Calculated properties

uncovered (0001) face of ruthenium, surface Ru atom (bonded to 9 Ru, and to Pt of the adsorbate; level with the adsorbate-free surface's top heavy atom; one of 3 alike) beside reacted Pt(MeCp)Me3 (split into C2H6Pt (on Ru), C6H7 (on Ru) and CH3 (on Ru)), surface coverage 0.99 nm⁻² by r²SCAN+rVV10 (remark: other products may be lower) → shortest bond length Ru-Ru 2.56 Å, longest bond length Ru-Ru 2.75 Å, bond length Ru-Pt (to the adsorbate) 2.57 Å